Calculations on C2H3N5O2 [P212121] with HSE06+D3(BJ) yield a computed VBM–CBM gap of 4.91 eV. With M08-SO, we obtain for CaSiH6 [R-3] a computed VBM–CBM gap of 5.17 eV. With DFT-HSE06, we obtain for tetragonal AlPd6Ta [P4/mmm] (-1% uniaxial deformation along [001]) a computed VBM–CBM gap of 0.00 eV. With DFT-r2SCAN, we obtain for tetragonal Ga2Ir2ZrHfMg2 [P-4m2] a computed VBM–CBM gap of 0.00 eV. Calculations on TiC [P-6m2] (on the lattice of MoC) with HSE03 yield a computed VBM–CBM gap of 0.00 eV. Calculations on trigonal Ni2RhRu7 [P3m1] with DFT-HSE06 yield a computed VBM–CBM gap of 0.00 eV. With B3PW91, we obtain for SnH4 [I-43m] a computed VBM–CBM gap of 7.71 eV. With MS2, we obtain for Li5PO [P4/mmm] a computed VBM–CBM gap of 0.81 eV. With HSE12s, we obtain for SrMgAg2In2 [P-3m1] (+1% biaxial strain in the (0001) plane, other dimensions held) a computed VBM–CBM gap of 0.00 eV. Calculations on ScTaNi4Ga2 [P-6m2] with DFT-HSE06 yield a computed VBM–CBM gap of 0.00 eV. Calculations on trigonal CrTa2Ba3O9 [P-3m1] (+2% uniaxial deformation along [0001]) with DFT-r2SCAN yield a computed VBM–CBM gap of 0.00 eV. Calculations on Co4NiPd3 [R-3m] with DFT-r2SCAN yield a computed VBM–CBM gap of 0.00 eV.